Computed values

We ran BEEF-vdW on rev-vdW-DF2 geometries on an ordered monolayer of the aminosilane C16H21NSi (O-H* + R-SiMe2(NMe2) → O-SiMe2R* + HNMe2, R = biphenyl-4-yl) on hydroxylated α-quartz SiO2(0001) (9.7 geminal silanols/nm²) (3.25 molecules per nm², 2 per cell) (remark: this kind of calculation missed its lab check; such changes were mostly too negative) and found that its Φ_coated − Φ_uncoated (step in E_vac at zero band bending) is -1.55 eV.